Crystal, Case, Functional, Net spin on the atom (in its Voronoi cell) [electrons], Net s spin on the atom (in its PAW sphere) [electrons], Net p spin on the atom (in its PAW sphere) [electrons], Net d spin on the atom (in its PAW sphere) [electrons]
c-elemental silicon, "substitutional Mg atom (Mg_{Si}), charge 0, spin 1, about C3v symmetry, nucleus: Si with 3 Si at 2.32 to 2.33 Å and 1 Mg at 2.61 Å, with the most spin, mean of 3 alike", HSE06 hybrid DFT, 0.301, 0.011, 0.121, 0.002
4H-carborundum, "vacancy-P pair (V_{C}–P_{Si}), 4H polytype, charge +2, spin 1/2, on the quasi-cubic site of C and the quasi-cubic site of Si, about C3v symmetry, nucleus: P with 3 C at 1.81 Å, part of the defect and with the most spin", HSE06 hybrid DFT, 0.357, 0.051, 0.210, 0.003